Calculated properties

freestanding ZrO2 membrane with (011) faces and 5 cation layers, derived from the monoclinic P21/c polymorph, clean surface
functional: r2SCAN+rVV10
remark: the same calculation in HSE06 missed its lab check; the k-mesh can miss a band edge
ionisation energy (from the bulk band edge, face with the higher vacuum level): 6.72 eV
ionisation energy (from the bulk band edge, face with the lower vacuum level): 6.34 eV

subsurface interstitial H under the Si-terminated CoSi2(111) surface, the most weakly bound atom of an adsorbed layer of 10.1 H atoms/nm² (5 per cell), with the others left on the surface, most stable site 2.58 to 5.16 Å deep
functional: rev-vdW-DF2
remark: this method missed its lab check on pure metals; the thin clean slab is slightly more stable with its upper planes slid
energy relative to H on the surface: 1.20 eV

monoclinic BaIr2Si2 (space group P21/c, No. 14), structure optimized with r2SCAN, axes chosen so that a > c > b
functional: LAK
product ρλ of resistivity and mean free path (constant mean free path, from the conductivity's mean over directions): 36.4 ×10⁻¹⁶ Ω m²

conversion of HCl and Si(NH2)3(NHSiH3) to SiH3(NH2) and SiCl(NH2)3 in an aqueous medium, solutes in molecular (undissociated) form, 1 M in pure water, implicit solvation only
functional: PBE0-D3(BJ)/SMD//B3LYP-D4
remark: checked against only a few measurements
Gibbs energy of reaction at 25 °C: -47.6 kJ/mol

the reaction HF* → F* + H* on Rh(111) precovered with 13.9 F per nm², 1.01 nm² cell
functional: r2SCAN+rVV10//rev-vdW-DF2
remark: the same calculation in rev-vdW-DF2 missed its lab check on clean surfaces' barriers; an adsorbed state may be short-lived; the slab's lower magnetic state isn't used
activation barrier from the adsorbed reactant: 2.13 eV

Ir(100) slab with a single As-for-Ir substitution at 1.8 Å depth
functional: rev-vdW-DF2
remark: the real surface reconstructs, unlike this one; metastable, as a structure with a displaced host atom lies lower
height of As above the clean surface's top atoms: -1.62 Å
displacement of As from the lattice site: 0.21 Å
distance from As to the nearest Ir: 2.55 Å
Bader charge of As: 0.50 e
largest displacement of a host atom: 0.05 Å

monoclinic Al7N8Sc (space group Cm, No. 8), chlorine interstitial (Cl_i), atomically ordered alloy
functional: HSE
remark: a lower state may be missing; not converged with the cell's size; this method missed its lab check on levels
zero phonon line (hole capture at charge -1): 2.89 eV
relaxation energy (hole capture at charge -1): 1.04 eV
mean phonon energy (hole capture at charge -1): 68 meV
lower bound on the Huang Rhys factor (hole capture at charge -1): 15.3
classical barrier to nonradiative capture (hole capture at charge -1): 0.81 eV
emission peak if radiative (hole capture at charge -1): 1.84 eV

unsupported (110) nanosheet comprising 8 cationic layers of orthorhombic Pca21-Hf0.5Zr0.5O2, polar axis c, Hf and Zr in alternate planes, with 1 × (3 O replaced by 2 N) on each face per 37 Å² cell
functional: one-shot HSE06 on r2SCAN+rVV10 orbitals and geometries
remark: not checked against measurements
surface energy (mean of both faces, relative to the crystal and free NH3 and H2O at 0 K): 3.36 J/m²
energy relative to the bulk monoclinic (P21/c) phase and free NH3 and H2O at 0 K: 1031.9 meV per cation
energy of the crystal that it was cut from relative to the bulk monoclinic (P21/c) phase: 66.7 meV per cation
energy change from the bare film (per 3 O replaced by 2 N, taking up NH3 and giving off H2O, negative if favorable): 4.062 eV
change in ionisation energy from the bare film (from the bulk band edge, mean of both faces): -0.31 eV

C2H4(a) → 2 CH2(a) over Ru(0001)
functional: harmonic transition-state theory on rev-vdW-DF2
remark: this method missed its lab check on barriers
log10 of the forward rate constant in s⁻¹ (200 °C): 3.8
log10 of the forward rate constant in s⁻¹ (300 °C): 5.5
log10 of the forward rate constant in s⁻¹ (400 °C): 6.7
log10 of the backward rate constant in s⁻¹ (300 °C, per site at unit coverages): 3.1
log10 of the reaction probability per collision from the gas (300 °C): 0.0

methylated amorphous SiO2 with 2.8 Si-CH3/nm² and 1.4 OH/nm² (model of SiOCH), reaction [C5H9O2]* + Ru(EtCp)2 → EtCp* + [C5H9O2]Ru(EtCp) (Ru(EtCp)2 = bis(ethylcyclopentadienyl)ruthenium) at a full inhibitor layer of pivalic acid (bound by tBuCOOH + OH* → C5H9O2* + H2O; 0.7 per nm²), lateral cell area: 1.45 nm²
functional: ωB97M-V//r2SCAN+rVV10
remark: not checked against measurements; one patch of a glass that a learned potential made; the slab may have a lower form
reaction energy (from the separated reactants to the separated products): 2.96 eV

sphalerite-type Ga0.75Sc0.25N with Gd occupying 8.33% of the cation sublattice, zero pressure, one Ga32Sc12Gd4N48 SQS
functional: r2SCAN+rVV10
effective coordination number of Ga: 4.0
mean bond length of Ga: 1.967 Å
effective coordination number of Sc: 4.0
mean bond length of Sc: 2.075 Å
effective coordination number of Gd: 4.0
mean bond length of Gd: 2.237 Å

cation-deficient rocksalt AlN with 18.8% Hf and 6.25% compensating vacancies on the cation sublattice, zero pressure, one Al36Hf9N48 SQS
functional: GGA-PBEsol
remark: not checked against measurements
lattice constant a: 4.177 Å

Al_Ni substitutional defect in the first atomic layer of the Ni-terminated δ-Ni2Si(100) surface, lattice constants ordered b < a < c
functional: BEEF-vdW on rescaled rev-vdW-DF2 geometries
remark: the same calculation in rev-vdW-DF2 missed its lab check on pure metals
segregation energy (from the like site 4.4 Å deep, negative if this site is favored): -0.81 eV

diamond cubic silicon, manganese interstitial (Mn_i), charge +2, spin 5/2, about Td symmetry, nucleus: Si with 4 Si at 2.36 to 2.43 Å and 1 Mn at 2.77 Å, 2.77 Å from the atom with the most spin, mean of 6 alike
functional: DD-PBE0 on HSE06 geometries
remark: the isotropic part lacks core polarization
isotropic ²⁹Si hyperfine coupling a: -3.17 MHz
axial ²⁹Si hyperfine coupling b (A∥ = a + 2b): -1.30 MHz

amorphous In-Ga-Zn oxide (In:Ga:Zn = 2:1:3), In atom (neighbours O at 2.02, 2.14, 2.15, 2.20 and 2.20 Å; nearest metal Zn at 2.85 Å; 2.49 Å from the defect) at an O vacancy (charge +1; the missing O was bonded to 1 In, 1 Ga and 2 Zn; nearest metals Ga at 1.8 Å, Zn at 2.2 Å, Zn at 2.3 Å, In at 2.5 Å and Zn at 3.5 Å)
functional: r²SCAN
remark: not checked against measurements; a learned potential made the glass; this method's Ga and In couplings were 30 to 70% too small in two measured radicals; the isotropic part lacks core polarization; this form is never the stable one in HSE06
isotropic ¹¹⁵In hyperfine coupling: 66.9 MHz
principal ¹¹⁵In hyperfine value (smallest in size): 62.3 MHz
principal ¹¹⁵In hyperfine value (middle in size): 62.8 MHz
principal ¹¹⁵In hyperfine value (largest in size): 75.7 MHz

monoclinic IGZO (InGaZnO4) (space group P2/m, No. 10), sulfur-for-oxygen substitution (S_O), with an ordered cation distribution, O site with local environment 2 Ga + 2 Zn, mean neighbour distance 2.03 Å, net spin moment 0 μB when the charge is +2 and 1 μB when it is +1, in a metastable geometry when it is +2
functional: HSE
remark: one charge is never the lowest (negative U)
transition level above valence band (+2/+1): 0.98 eV
transition level below conduction band (+2/+1): 2.04 eV